Calculated properties

| crystal | space group | method | average nearest-neighbor distance at the 12-coordinate Pt site [Å] |
|---|---|---|---|
| Co2Pd3Pt4 | C2/m, monoclinic | GGA-PBEsol | 2.712 |
| MnPt10 | C2/m, monoclinic | GGA-PBEsol | 2.762 |